DFT results

PBEsol gives ZnO (#186) (wurtzite-type, equal biaxial tensile strain parallel to (11-20), out-of-plane lattice parameter optimized) a mean in-plane true stress σ∥ (biaxial ε = 12%) of 22.8 GPa, a mean in-plane true stress σ∥ (biaxial ε = 13.3%) of 23.7 GPa, a mean in-plane true stress σ∥ (biaxial ε = 14%) of 23.7 GPa, a mean in-plane true stress σ∥ (biaxial ε = 14.2%) of 23.4 GPa, a mean in-plane true stress σ∥ (biaxial ε = 14.5%) of 21.8 GPa and a mean in-plane true stress σ∥ (biaxial ε = 15%) of 18.5 GPa.
PBEsol predicts that CoAl (#221) (isotropic in-plane tensile strain, (110) orientation, out-of-plane lattice spacing optimized) has a mean in-plane true stress σ∥ (biaxial ε = 0.8%) of 3.19 GPa, a mean in-plane true stress σ∥ (biaxial ε = 2%) of 7.41 GPa, a mean in-plane true stress σ∥ (biaxial ε = 4%) of 13.2 GPa, a mean in-plane true stress σ∥ (biaxial ε = 6%) of 17.6 GPa, a mean in-plane true stress σ∥ (biaxial ε = 8%) of 20.9 GPa and a mean in-plane true stress σ∥ (biaxial ε = 10%) of 23.1 GPa.
RPBE predicts that CdTe (#216) (isotropic in-plane tensile strain, (100) orientation, out-of-plane lattice spacing optimized) has a mean in-plane true stress σ∥ (biaxial ε = 0.8%) of 0.28 GPa, a mean in-plane true stress σ∥ (biaxial ε = 2%) of 0.69 GPa, a mean in-plane true stress σ∥ (biaxial ε = 4%) of 1.30 GPa, a mean in-plane true stress σ∥ (biaxial ε = 6%) of 1.86 GPa, a mean in-plane true stress σ∥ (biaxial ε = 8%) of 2.38 GPa and a mean in-plane true stress σ∥ (biaxial ε = 10%) of 2.85 GPa.